DFT results

Formula  System  Theory  Remark  Dissociation energy at 0 K [eV]
the gas-phase dissociation Mg(iPr-amd) → Mg + iPr-amd  iPr-amd: N,N'-diisopropylacetamidinato  B2GP-PLYP-D3(BJ)//ωB97X-D3(BJ)  not checked against measurements  2.68